Q: What does r2SCAN give for SnPb3Ge2Si2 [C2]?
A: The average distance from Sn to its 4 nearest neighbors is 2.737 Å and the average distance from Pb to its 4 nearest neighbors is 2.829 Å.

Q: What does HSE06 give for SnGeSi6 [Cm]?
A: The average distance from Sn to its 4 nearest neighbors is 2.551 Å and the average distance from Ge to its 4 nearest neighbors is 2.444 Å.